In experiments on Sn3N4 (Fd-3m), the band gap is 1.55 eV (γ, spinel). According to G0W0@r²SCAN, plus r²SCAN's shift by spin-orbit coupling, gamma-Sn3N4 (on the r2SCAN structure) has a calculated electronic band gap of 1.58 eV.

At the PBE+U level, scheelite SrWO4 shows a cell volume per atom of 15.2 Å3/atom.

Experiment gives IrS2 (Pnma) a formation enthalpy of -138 kJ/mol. According to r²SCAN+D4, IrS2 in Pnma has an E_form of -0.54 eV per atom.

When Pd2ZrAl (Fm-3m) is measured, a = 6.39 Å (L2_1, polycrystal, powder XRD Rietveld). At the MS2 level, Heusler Pd2ZrAl in Fm-3m shows a lattice parameter a of 6.403 angstrom.